Relaxed structures from a DFT study of these cases:
- Si2Cl6 adsorbed on a full inhibitor layer of aniline (bound by aniline → C6H6N* + ½ H2; 5.4 per nm²) on bare Cu(111)
- the reaction [C6H6N]* + Si2Cl6 → Cl* + [C6H6N]Si(SiCl3)Cl2 at a full inhibitor layer of aniline (bound by aniline → C6H6N* + ½ H2; 5.4 per nm²) on bare Cu(111)
- the reaction Si2Cl6 → Si(SiCl3)Cl2* + Cl* at a full inhibitor layer of aniline (bound by aniline → C6H6N* + ½ H2; 5.4 per nm²) on bare Cu(111)
- the reaction Si2Cl6 → Si2Cl5* + Cl* at a full inhibitor layer of aniline (bound by aniline → C6H6N* + ½ H2; 5.4 per nm²) on bare Cu(111)
- Si2Cl6 adsorbed on a full inhibitor layer of aniline (bound by aniline → C6H6N* + ½ H2; 5.4 per nm²), less one molecule per cell, on bare Cu(111)
- the reaction Si2Cl6 → Si(SiCl3)Cl2* + Cl* at a full inhibitor layer of aniline (bound by aniline → C6H6N* + ½ H2; 5.4 per nm²), less one molecule per cell, on bare Cu(111)
- the reaction Si2Cl6 → Si2Cl5* + Cl* at a full inhibitor layer of aniline (bound by aniline → C6H6N* + ½ H2; 5.4 per nm²), less one molecule per cell, on bare Cu(111)
- the reaction [C6H6N]* + Si2Cl6 → Cl* + [C6H6N]Si(SiCl3)Cl2 at a full inhibitor layer of aniline (bound by aniline → C6H6N* + ½ H2; 5.4 per nm²), less one molecule per cell, on bare Cu(111)

They can include metastable forms and reference structures, such as a clean host or a free molecule. Learned potentials proposed many of the starting structures, and made any amorphous part.

A slab (C42Cl6Cu108H42N7Si2), relaxed in r2SCAN+rVV10 with the first 54 atoms held:
207
Lattice="13.0813 0 0 -6.5407 11.3288 0 0 0 30" pbc="T T F"
Cu 2.907 0 6
Cu 7.267 0 6
Cu 11.628 0 6
Cu 0.727 1.259 6
Cu 5.087 1.259 6
Cu 9.448 1.259 6
Cu -1.454 2.518 6
Cu 2.907 2.518 6
Cu 7.267 2.518 6
Cu 0.727 3.776 6
Cu 5.087 3.776 6
Cu 9.448 3.776 6
Cu -1.454 5.035 6
Cu 2.907 5.035 6
Cu 7.267 5.035 6
Cu -3.634 6.294 6
Cu 0.727 6.294 6
Cu 5.087 6.294 6
Cu -1.454 7.553 6
Cu 2.907 7.553 6
Cu 7.267 7.553 6
Cu -3.634 8.811 6
Cu 0.727 8.811 6
Cu 5.087 8.811 6
Cu -5.814 10.07 6
Cu -1.453 10.07 6
Cu 2.907 10.07 6
Cu 1.454 0 8.056
Cu 5.814 0 8.056
Cu 10.174 0 8.056
Cu -0.727 1.259 8.056
Cu 3.634 1.259 8.056
Cu 7.994 1.259 8.056
Cu 1.454 2.518 8.056
Cu 5.814 2.518 8.056
Cu 10.174 2.518 8.056
Cu -0.727 3.776 8.056
Cu 3.634 3.776 8.056
Cu 7.994 3.776 8.056
Cu -2.907 5.035 8.056
Cu 1.454 5.035 8.056
Cu 5.814 5.035 8.056
Cu -0.727 6.294 8.056
Cu 3.634 6.294 8.056
Cu 7.994 6.294 8.056
Cu -2.907 7.553 8.056
Cu 1.454 7.553 8.056
Cu 5.814 7.553 8.056
Cu -5.087 8.811 8.056
Cu -0.727 8.811 8.056
Cu 3.634 8.811 8.056
Cu -2.907 10.07 8.056
Cu 1.454 10.07 8.056
Cu 5.814 10.07 8.056
Cu 6.546 1.225 10.101
Cu 10.889 1.226 10.066
Cu 2.176 1.274 10.138
Cu 0.002 2.47 10.108
Cu 4.351 2.497 10.083
Cu 8.712 2.516 10.069
Cu 2.177 3.772 10.109
Cu 6.498 3.759 10.099
Cu 10.901 3.757 10.068
Cu 0.012 5.032 10.087
Cu 4.325 5.009 10.123
Cu 8.722 5.035 10.099
Cu -2.211 6.287 10.091
Cu 2.186 6.313 10.118
Cu 6.563 6.282 10.106
Cu 0.008 7.514 10.082
Cu 4.36 7.535 10.086
Cu -4.36 7.569 10.143
Cu -2.175 8.804 10.087
Cu 2.195 8.811 10.095
Cu 4.339 10.029 10.143
Cu -4.356 10.052 10.119
Cu -0.029 10.088 10.145
Cu -6.532 11.312 10.094
Cu -2.226 11.301 10.137
Cu 2.169 11.314 10.089
Cu 6.512 8.752 10.174
Cu 0.722 8.765 12.021
Cu 5.125 1.214 12.06
Cu 9.466 1.308 12.081
Cu 7.286 2.489 12.075
Cu 11.601 2.49 12.088
Cu 0.681 3.709 12.07
Cu 9.464 3.755 12.117
Cu 7.276 4.936 12.084
Cu -1.476 5.005 12.057
Cu 5.114 6.251 12.052
Cu -1.411 7.486 12.059
Cu 2.971 7.604 12.149
Cu 7.242 10.006 12.079
Cu 5.073 11.318 12.073
Cu 2.814 0.057 12.182
Cu 2.958 2.579 12.164
Cu 5.089 3.749 12.203
Cu 2.835 5.104 12.161
Cu -3.585 6.293 12.184
Cu 0.722 6.29 12.229
Cu -3.553 8.823 12.18
Cu -1.429 10.044 12.236
Cu 2.838 10.162 12.171
Cu 7.289 0.053 12.276
Cu 0.66 1.229 12.27
Cu 7.311 7.478 12.283
Cu 5.111 8.784 12.291
N 3.944 3.3 13.815
H -0.44 4.232 13.807
N 3.93 8.284 13.844
N -2.51 9.518 13.845
N 1.79 0.749 13.855
H 6.739 4.812 13.902
N 1.765 5.757 13.856
N 8.442 6.923 13.852
N 1.846 10.639 13.913
H 4.724 0.72 13.998
H 2.262 1.612 14.121
H 3.521 4.166 14.143
H -0.259 8.025 14.079
H 3.316 9.065 14.067
H 10.876 0.332 14.184
H 2.365 6.481 14.247
H 6.954 9.743 14.194
H 1.066 10.046 14.199
H -3.167 10.231 14.16
H 5.881 6.516 14.32
H -4.163 7.689 14.322
C 7.715 4.658 14.393
C 8.556 5.769 14.622
C 0.127 4.18 14.745
C 4.86 1.311 14.907
C 4.462 2.647 14.941
H 7.203 2.631 14.917
C 1.256 4.986 14.907
C -0.796 8.194 15.016
C -1.992 8.923 15.006
C 1.422 0.129 15.057
C 10.323 0.234 15.12
C 7.885 3.457 15.094
C 4.281 7.712 15.072
C -5.812 10.242 15.116
C 2.464 11.087 15.094
C 5.312 6.779 15.206
H -1.277 2.824 15.59
C 9.535 5.645 15.624
C -0.388 3.413 15.774
H -2.887 6.482 15.826
C 5.339 0.677 16.04
H -0.956 10.959 15.977
C 8.867 3.355 16.062
C 4.571 3.319 16.165
H 4.282 4.355 16.216
C 1.833 5.018 16.187
H 0.684 7.179 16.177
C -0.252 7.719 16.202
C 3.605 8.109 16.239
H 2.797 8.824 16.166
C -2.638 9.12 16.24
C 10.972 0.502 16.317
C 1.784 0.73 16.276
H 12.012 0.798 16.296
H 2.321 1.671 16.261
C 9.666 4.468 16.336
H 6.422 8.713 16.345
H -3.555 9.691 16.269
C 6.957 9.652 16.333
C 1.822 10.929 16.336
H 2.681 5.669 16.365
H 0.833 10.495 16.361
H 6.496 5.583 16.528
C 5.677 6.289 16.453
H 8.987 2.436 16.62
C 0.201 3.447 17.032
H 10.422 4.409 17.111
C 5.447 1.353 17.248
C 1.308 4.267 17.229
C 5.057 2.686 17.298
C -0.884 7.951 17.419
C -2.084 8.655 17.423
C 1.465 0.141 17.49
C 10.318 0.349 17.534
C 3.971 7.621 17.482
C -5.762 10.26 17.531
C 2.461 11.229 17.529
C 5.01 6.703 17.602
H -0.197 2.844 17.839
H 5.818 0.845 18.13
H 5.132 3.248 18.223
H 1.783 4.318 18.203
H -0.445 7.593 18.342
H 1.762 0.637 18.408
H 3.435 7.963 18.361
H -2.597 8.861 18.356
H 10.836 0.547 18.464
H 7.061 9.797 18.476
H 1.93 11.075 18.463
H 5.303 6.325 18.574
Cl 8.308 6.871 18.736
Cl 8.052 3.641 19.522
Cl -1.211 4.895 19.79
Si 8.404 5.513 20.236
Si -2.54 5.618 21.15
Cl -2.088 7.563 21.556
Cl 7.013 5.963 21.657
Cl -2.44 4.52 22.86

A slab (C42Cl6Cu108H42N7Si2), relaxed in r2SCAN+rVV10 with the first 54 atoms held:
207
Lattice="13.0813 0 0 -6.5407 11.3288 0 0 0 30" pbc="T T F"
Cu 2.907 0 6
Cu 7.267 0 6
Cu 11.628 0 6
Cu 0.727 1.259 6
Cu 5.087 1.259 6
Cu 9.448 1.259 6
Cu -1.454 2.518 6
Cu 2.907 2.518 6
Cu 7.267 2.518 6
Cu 0.727 3.776 6
Cu 5.087 3.776 6
Cu 9.448 3.776 6
Cu -1.454 5.035 6
Cu 2.907 5.035 6
Cu 7.267 5.035 6
Cu -3.634 6.294 6
Cu 0.727 6.294 6
Cu 5.087 6.294 6
Cu -1.454 7.553 6
Cu 2.907 7.553 6
Cu 7.267 7.553 6
Cu -3.634 8.811 6
Cu 0.727 8.811 6
Cu 5.087 8.811 6
Cu -5.814 10.07 6
Cu -1.453 10.07 6
Cu 2.907 10.07 6
Cu 1.454 0 8.056
Cu 5.814 0 8.056
Cu 10.174 0 8.056
Cu -0.727 1.259 8.056
Cu 3.634 1.259 8.056
Cu 7.994 1.259 8.056
Cu 1.454 2.518 8.056
Cu 5.814 2.518 8.056
Cu 10.174 2.518 8.056
Cu -0.727 3.776 8.056
Cu 3.634 3.776 8.056
Cu 7.994 3.776 8.056
Cu -2.907 5.035 8.056
Cu 1.454 5.035 8.056
Cu 5.814 5.035 8.056
Cu -0.727 6.294 8.056
Cu 3.634 6.294 8.056
Cu 7.994 6.294 8.056
Cu -2.907 7.553 8.056
Cu 1.454 7.553 8.056
Cu 5.814 7.553 8.056
Cu -5.087 8.811 8.056
Cu -0.727 8.811 8.056
Cu 3.634 8.811 8.056
Cu -2.907 10.07 8.056
Cu 1.454 10.07 8.056
Cu 5.814 10.07 8.056
Cu 6.543 1.219 10.097
Cu 10.886 1.22 10.065
Cu 2.173 1.268 10.133
Cu -0.003 2.461 10.101
Cu 4.349 2.491 10.08
Cu 8.709 2.511 10.068
Cu 2.175 3.765 10.105
Cu 6.496 3.753 10.097
Cu 10.899 3.75 10.067
Cu 0.007 5.026 10.085
Cu 4.321 4.999 10.12
Cu 8.72 5.03 10.098
Cu -2.213 6.279 10.092
Cu 2.181 6.306 10.116
Cu 6.561 6.273 10.101
Cu 0.004 7.506 10.081
Cu 4.357 7.529 10.082
Cu -4.362 7.563 10.139
Cu -2.176 8.797 10.086
Cu 2.191 8.805 10.094
Cu -4.359 10.047 10.117
Cu 4.337 10.023 10.14
Cu -0.031 10.08 10.142
Cu -2.23 11.293 10.133
Cu 2.166 11.309 10.085
Cu 6.546 11.306 10.091
Cu 6.509 8.744 10.164
Cu 5.109 6.241 12.039
Cu 0.715 8.752 12.02
Cu 5.118 1.205 12.053
Cu 9.463 1.302 12.08
Cu 7.282 2.482 12.073
Cu 11.597 2.485 12.087
Cu 0.676 3.703 12.056
Cu 9.46 3.749 12.113
Cu 7.275 4.929 12.085
Cu -1.48 4.998 12.061
Cu -1.416 7.479 12.06
Cu 2.964 7.592 12.146
Cu 7.233 10 12.069
Cu 5.067 11.313 12.071
Cu 2.806 0.059 12.182
Cu 2.958 2.576 12.162
Cu 5.09 3.736 12.2
Cu 2.825 5.094 12.16
Cu -3.591 6.292 12.185
Cu 0.714 6.277 12.233
Cu -3.559 8.824 12.178
Cu -1.434 10.039 12.233
Cu 2.831 10.155 12.163
Cu 7.281 0.047 12.265
Cu 0.655 1.224 12.261
Cu 7.302 7.473 12.269
Cu 5.102 8.777 12.282
N 3.956 3.293 13.814
H -0.427 4.182 13.824
N 8.429 6.937 13.844
N 3.916 8.284 13.835
N -2.521 9.531 13.841
N 1.777 0.764 13.853
H 6.722 4.834 13.878
N 1.76 5.743 13.858
N 1.823 10.634 13.894
H 4.758 0.717 14.038
H 2.243 1.629 14.121
H 3.535 4.165 14.129
H -0.292 8.007 14.094
H 3.303 9.067 14.057
H 10.855 0.327 14.184
H 2.354 6.474 14.241
H 6.961 9.748 14.175
H 1.047 10.036 14.178
H -3.169 10.254 14.151
H 5.856 6.507 14.309
H -4.18 7.702 14.319
C 7.697 4.672 14.37
C 8.538 5.782 14.61
C 0.124 4.173 14.773
H 7.172 2.647 14.887
C 1.248 4.987 14.922
C 4.844 1.311 14.951
C 4.447 2.648 14.958
C -0.838 8.18 15.025
C -2.021 8.927 15.005
C 1.394 0.147 15.052
C 10.292 0.231 15.115
C 7.855 3.47 15.072
C 4.272 7.721 15.066
C -5.826 10.252 15.102
C 2.433 11.086 15.078
C 5.296 6.781 15.198
H -1.285 2.841 15.65
C 9.509 5.652 15.619
C -0.4 3.44 15.822
H -2.909 6.483 15.826
C 5.275 0.689 16.11
C 8.827 3.363 16.05
H -1.025 10.968 16.073
C 4.526 3.336 16.175
H 4.244 4.375 16.201
C 1.816 5.057 16.204
H 0.605 7.124 16.197
C -0.321 7.682 16.215
C 3.607 8.129 16.235
H 2.801 8.847 16.164
C -2.677 9.13 16.233
C 10.929 0.499 16.318
C 1.731 0.754 16.276
H 11.97 0.795 16.308
H 2.256 1.703 16.268
C 9.629 4.473 16.331
H 6.422 8.707 16.321
H -3.582 9.721 16.254
C 6.938 9.655 16.315
H 0.787 10.499 16.324
C 1.778 10.929 16.312
H 2.662 5.714 16.369
C 5.669 6.296 16.445
H 6.481 5.583 16.518
H 8.942 2.442 16.605
C 0.176 3.518 17.085
H 10.38 4.412 17.11
C 5.342 1.379 17.314
C 4.968 2.717 17.332
C 1.283 4.34 17.265
C -0.969 7.909 17.424
C -2.153 8.641 17.418
C 1.405 0.159 17.485
C 10.263 0.346 17.528
C 3.98 7.646 17.479
C -5.803 10.267 17.516
C 2.406 11.226 17.511
C 5.014 6.723 17.597
H -0.23 2.941 17.908
H 5.67 0.875 18.216
H 1.748 4.423 18.242
H 5.019 3.292 18.251
H -0.554 7.524 18.348
H -2.676 8.847 18.345
H 1.684 0.658 18.407
H 3.452 7.998 18.359
H 1.866 11.073 18.44
H 10.771 0.546 18.465
H 7.021 9.795 18.457
H 5.313 6.349 18.568
Cl 8.32 6.806 18.756
Cl 7.879 2.828 19.535
Cl -2.092 3.894 20.042
Si 9.072 3.959 20.731
Si 8.325 6.164 20.675
Cl 6.436 6.251 21.443
Cl -3.516 7.334 21.791
Cl 9.01 3.258 22.641

A slab (C42Cl6Cu108H42N7Si2), relaxed in r2SCAN+rVV10 with the first 54 atoms held:
207
Lattice="13.0813 0 0 -6.5407 11.3288 0 0 0 30" pbc="T T F"
Cu 2.907 0 6
Cu 7.267 0 6
Cu 11.628 0 6
Cu 0.727 1.259 6
Cu 5.087 1.259 6
Cu 9.448 1.259 6
Cu -1.454 2.518 6
Cu 2.907 2.518 6
Cu 7.267 2.518 6
Cu 0.727 3.776 6
Cu 5.087 3.776 6
Cu 9.448 3.776 6
Cu -1.454 5.035 6
Cu 2.907 5.035 6
Cu 7.267 5.035 6
Cu -3.634 6.294 6
Cu 0.727 6.294 6
Cu 5.087 6.294 6
Cu -1.454 7.553 6
Cu 2.907 7.553 6
Cu 7.267 7.553 6
Cu -3.634 8.811 6
Cu 0.727 8.811 6
Cu 5.087 8.811 6
Cu -5.814 10.07 6
Cu -1.453 10.07 6
Cu 2.907 10.07 6
Cu 1.454 0 8.056
Cu 5.814 0 8.056
Cu 10.174 0 8.056
Cu -0.727 1.259 8.056
Cu 3.634 1.259 8.056
Cu 7.994 1.259 8.056
Cu 1.454 2.518 8.056
Cu 5.814 2.518 8.056
Cu 10.174 2.518 8.056
Cu -0.727 3.776 8.056
Cu 3.634 3.776 8.056
Cu 7.994 3.776 8.056
Cu -2.907 5.035 8.056
Cu 1.454 5.035 8.056
Cu 5.814 5.035 8.056
Cu -0.727 6.294 8.056
Cu 3.634 6.294 8.056
Cu 7.994 6.294 8.056
Cu -2.907 7.553 8.056
Cu 1.454 7.553 8.056
Cu 5.814 7.553 8.056
Cu -5.087 8.811 8.056
Cu -0.727 8.811 8.056
Cu 3.634 8.811 8.056
Cu -2.907 10.07 8.056
Cu 1.454 10.07 8.056
Cu 5.814 10.07 8.056
Cu 0.019 0.001 10.093
Cu 6.532 1.222 10.1
Cu 10.892 1.248 10.082
Cu 2.183 1.283 10.144
Cu -0.012 2.478 10.13
Cu 4.362 2.509 10.094
Cu 8.707 2.519 10.079
Cu 2.187 3.773 10.107
Cu 10.896 3.752 10.086
Cu 0.002 5.04 10.113
Cu 4.322 5.001 10.147
Cu 8.699 4.999 10.108
Cu -2.176 6.255 10.075
Cu 2.189 6.309 10.127
Cu 6.552 6.251 10.079
Cu 0.031 7.547 10.146
Cu 4.365 7.534 10.081
Cu -4.338 7.56 10.089
Cu -2.185 8.791 10.083
Cu 2.167 8.792 10.09
Cu 6.507 8.798 10.085
Cu -0.044 10.046 10.147
Cu 4.367 10.041 10.068
Cu -4.346 10.06 10.118
Cu -2.222 11.302 10.134
Cu 2.131 11.32 10.059
Cu 6.503 3.79 10.188
Cu 9.463 6.264 12.045
Cu 7.269 7.539 12.015
Cu 2.911 10.143 11.985
Cu 5.088 1.206 12.068
Cu 9.415 1.23 12.057
Cu 7.263 2.461 12.096
Cu 0.721 3.723 12.058
Cu 9.42 3.708 12.129
Cu -1.458 4.99 12.129
Cu 5.138 6.24 12.051
Cu -1.433 7.483 12.052
Cu 3.006 7.635 12.143
Cu 7.24 10.015 12.055
Cu 5.077 11.308 12.072
Cu 2.821 0.055 12.199
Cu 11.617 2.443 12.162
Cu 2.976 2.59 12.183
Cu 2.84 5.128 12.188
Cu 0.705 6.29 12.248
Cu -3.659 8.732 12.242
Cu 0.774 8.807 12.213
Cu 5.135 8.796 12.225
Cu -1.569 10.001 12.177
Cu 0.673 11.304 12.236
Cu 0.688 1.221 12.273
Cu 5.125 3.735 12.299
Cu 7.303 4.991 12.317
N 3.941 8.438 13.802
N -2.643 9.406 13.844
N 0.628 10.11 13.828
N 1.807 0.7 13.874
N 3.956 3.297 13.883
N 1.841 5.883 13.852
Cl 10.804 3.684 14.034
H -1.68 6.858 14.013
H 3.456 4.146 14.143
N 7.907 5.587 14.118
H 8.075 6.596 14.121
H 2.314 6.748 14.106
H 3.497 9.32 14.054
H 7.268 9.527 14.054
H -0.272 9.72 14.108
H 8.967 0.736 14.238
H 5.424 1.026 14.232
H 2.252 1.56 14.189
H 0.557 3.525 14.192
H 5.068 5.987 14.221
H -3.07 10.276 14.161
H 7.647 3.039 14.882
C 1.428 0.003 15.033
C -1.813 7.375 14.969
C 4.331 7.86 15.018
C -2.333 8.675 15.001
C -5.651 10.041 15.008
C 1.32 10.386 15.014
C 8.764 0.124 15.117
C 5.044 1.484 15.15
C 4.3 2.668 15.088
C 0.764 4.075 15.113
C 1.418 5.307 15.056
C 4.882 6.581 15.119
C 8.069 5.129 15.335
C 7.809 3.754 15.685
H -1.131 5.675 16.063
C -1.502 6.689 16.132
H 8.738 7.039 16.134
H 6.757 8.349 16.118
H 0.355 8.807 16.119
H 3.796 9.603 16.135
C 4.144 8.584 16.203
C 7.143 9.357 16.177
C 1.038 9.648 16.179
C 9.337 0.466 16.335
C 1.643 0.583 16.293
H 2.081 1.57 16.346
H -0.187 2.596 16.324
C 3.875 3.228 16.306
C 0.347 3.538 16.323
H 3.296 4.14 16.292
C 1.667 5.973 16.269
H 2.169 6.933 16.254
C -2.556 9.246 16.266
H -2.988 10.236 16.328
C 5.328 0.885 16.369
H 10.025 1.303 16.374
H 5.594 5.042 16.407
C 5.184 6.04 16.36
C 8.424 6.035 16.4
H -0.641 11.298 16.388
C 7.681 3.385 16.971
H 7.411 2.361 17.205
C -1.691 7.284 17.375
C 4.419 8.031 17.441
C -2.232 8.563 17.429
C -5.736 9.952 17.418
C 1.585 10.016 17.397
C 4.175 2.635 17.522
C 0.622 4.193 17.519
C 1.291 5.413 17.479
C 4.934 6.745 17.533
C 2.466 11.092 17.489
C -5.217 11.24 17.463
C 4.893 1.446 17.566
C 8.276 5.698 17.687
C 7.829 4.347 18.094
H -1.442 6.742 18.28
H 4.245 8.624 18.332
H 1.331 9.441 18.281
H 7.107 9.411 18.326
H 9.449 0.035 18.438
H 1.508 0.399 18.414
H 3.817 3.101 18.435
H 1.513 5.948 18.397
H -2.416 9.044 18.385
H 5.113 0.959 18.508
H 0.315 3.763 18.464
H 5.147 6.299 18.499
H 8.464 6.436 18.457
H 6.855 4.427 18.617
Cl 10.583 2.758 18.849
Si 8.89 3.671 19.521
Cl 7.309 0.407 20.402
Cl 9.411 5.24 20.739
Si 7.649 2.323 20.995
Cl 5.84 3.265 21.191
Cl 8.583 2.268 22.803

A slab (C42Cu108H42N7), relaxed in r2SCAN+rVV10 with the first 54 atoms held:
199
Lattice="13.0813 0 0 -6.5407 11.3288 0 0 0 27.5" pbc="T T F"
Cu 2.907 0 6
Cu 7.267 0 6
Cu 11.628 0 6
Cu 0.727 1.259 6
Cu 5.087 1.259 6
Cu 9.448 1.259 6
Cu -1.454 2.518 6
Cu 2.907 2.518 6
Cu 7.267 2.518 6
Cu 0.727 3.776 6
Cu 5.087 3.776 6
Cu 9.448 3.776 6
Cu -1.454 5.035 6
Cu 2.907 5.035 6
Cu 7.267 5.035 6
Cu -3.634 6.294 6
Cu 0.727 6.294 6
Cu 5.087 6.294 6
Cu -1.454 7.553 6
Cu 2.907 7.553 6
Cu 7.267 7.553 6
Cu -3.634 8.811 6
Cu 0.727 8.811 6
Cu 5.087 8.811 6
Cu -5.814 10.07 6
Cu -1.453 10.07 6
Cu 2.907 10.07 6
Cu 1.454 0 8.055
Cu 5.814 0 8.055
Cu 10.174 0 8.055
Cu -0.727 1.259 8.055
Cu 3.634 1.259 8.055
Cu 7.994 1.259 8.055
Cu 1.454 2.518 8.055
Cu 5.814 2.518 8.055
Cu 10.174 2.518 8.055
Cu -0.727 3.776 8.055
Cu 3.634 3.776 8.055
Cu 7.994 3.776 8.055
Cu -2.907 5.035 8.055
Cu 1.454 5.035 8.055
Cu 5.814 5.035 8.055
Cu -0.727 6.294 8.055
Cu 3.634 6.294 8.055
Cu 7.994 6.294 8.055
Cu -2.907 7.553 8.055
Cu 1.454 7.553 8.055
Cu 5.814 7.553 8.055
Cu -5.087 8.811 8.055
Cu -0.727 8.811 8.055
Cu 3.634 8.811 8.055
Cu -2.907 10.07 8.055
Cu 1.454 10.07 8.055
Cu 5.814 10.07 8.055
Cu 8.702 -0.001 10.042
Cu 6.518 1.235 10.059
Cu 10.897 1.231 10.072
Cu 2.181 1.272 10.141
Cu 0.001 2.472 10.109
Cu 4.342 2.498 10.09
Cu 8.71 2.519 10.062
Cu 2.176 3.777 10.109
Cu 6.485 3.755 10.095
Cu 10.905 3.752 10.069
Cu 0.003 5.049 10.086
Cu 4.318 5.006 10.135
Cu 8.731 5.033 10.091
Cu -2.216 6.283 10.111
Cu 2.186 6.32 10.134
Cu 6.549 6.286 10.084
Cu 0.021 7.545 10.148
Cu 4.353 7.543 10.089
Cu -2.181 8.796 10.102
Cu 2.159 8.8 10.112
Cu 4.389 10.031 10.078
Cu -4.349 10.054 10.114
Cu -6.521 11.315 10.098
Cu -4.352 7.558 10.171
Cu 6.538 8.747 10.159
Cu -0.034 10.033 10.16
Cu -2.217 11.283 10.156
Cu 7.25 4.952 12.031
Cu 2.913 10.174 11.991
Cu 7.273 0.028 12.083
Cu 11.626 0.003 12.088
Cu 5.117 1.205 12.064
Cu 9.456 1.281 12.086
Cu 7.283 2.476 12.06
Cu 11.604 2.486 12.119
Cu 0.674 3.727 12.057
Cu 9.463 3.731 12.099
Cu -1.484 4.981 12.083
Cu 5.104 6.245 12.053
Cu -1.439 7.481 12.068
Cu 7.265 10.009 12.07
Cu 2.835 0.072 12.2
Cu 2.958 2.596 12.167
Cu 5.108 3.74 12.247
Cu 2.821 5.133 12.184
Cu 0.681 6.264 12.22
Cu 3.009 7.656 12.178
Cu -3.57 8.826 12.196
Cu 5.158 8.802 12.233
Cu 0.677 1.237 12.268
Cu 9.449 6.236 12.259
Cu 7.285 7.435 12.29
Cu 0.782 8.866 12.265
Cu -1.424 10.022 12.315
N 3.944 3.311 13.829
H 7.515 4.163 13.823
N 1.788 5.841 13.839
N 4.018 8.467 13.809
N 1.808 0.749 13.857
N 8.361 6.765 13.892
N -2.626 9.457 13.872
H 2.094 11.25 13.911
H 3.53 9.33 14.047
H 5.364 0.996 14.093
H 0.29 3.582 14.091
H 3.465 4.164 14.115
H 2.251 6.704 14.123
H -1.657 6.918 14.082
H 7.231 9.599 14.062
H 2.251 1.613 14.163
H 5.218 6.069 14.239
N 0.83 8.893 14.161
H -3.057 10.329 14.175
H -4.365 7.637 14.279
H 0.339 8.093 14.55
C 7.799 4.548 14.812
C 1.889 10.942 14.943
C 1.418 0.072 15.025
C 5.047 1.468 15.03
C 4.329 2.665 15.014
C 0.569 4.067 15.032
C 1.33 5.242 15.02
C 8.208 5.876 14.967
C -1.81 7.441 15.033
C 4.35 7.883 15.038
C -2.319 8.746 15.041
C -5.677 10.119 15.011
C 4.953 6.627 15.142
C 1.205 9.731 15.169
H 9.423 1.324 15.748
H 7.375 2.654 15.706
C 7.714 3.668 15.878
C 8.88 0.415 15.98
H 6.707 8.444 16.135
C 5.414 0.865 16.221
H -0.474 2.602 16.184
C 0.123 3.507 16.219
H -1.2 5.732 16.155
C -1.551 6.754 16.207
C 4.074 8.579 16.227
C 7.097 9.451 16.185
H 3.669 9.579 16.171
H -0.568 11.27 16.195
C 1.63 0.67 16.276
H 2.075 1.656 16.32
C 3.973 3.222 16.252
H 3.398 4.138 16.272
C 1.635 5.83 16.26
C 8.49 6.297 16.275
H 2.227 6.739 16.284
C -2.568 9.326 16.296
H -2.991 10.321 16.341
H 5.74 5.124 16.434
C 5.254 6.086 16.381
H 8.789 7.323 16.444
C 0.96 9.393 16.524
H 0.425 8.477 16.742
C 8.033 4.095 17.163
C 8.638 0.055 17.302
C 8.413 5.421 17.346
C 5.073 1.438 17.441
C 4.35 2.625 17.445
C 0.445 4.091 17.441
C 1.204 5.257 17.446
C -1.77 7.358 17.441
C -5.779 10.061 17.419
C 1.295 0.014 17.452
C 4.347 8.02 17.464
C -2.288 8.647 17.472
C 4.938 6.767 17.553
C 1.394 10.204 17.554
H 7.96 3.41 17.999
H 8.989 0.679 18.115
H 8.654 5.788 18.338
H 7.056 9.532 18.332
H 1.475 0.512 18.399
H 5.37 0.959 18.367
H 4.064 3.095 18.38
H 0.104 3.645 18.367
H 1.465 5.737 18.384
H -1.564 6.814 18.355
H 4.114 8.589 18.358
H -2.493 9.136 18.418
H 5.174 6.326 18.515
H 1.187 9.906 18.577
